First-principles data

crystal, space group, system, functional, H–Ge bond length at the defect [angstrom], net μ_spin [μ_B]
α-Al2O3, R-3c, "Ge on Al's site next to interstitial H, charge 0, C3 symmetry", DFT (r2SCAN), 1.485, 0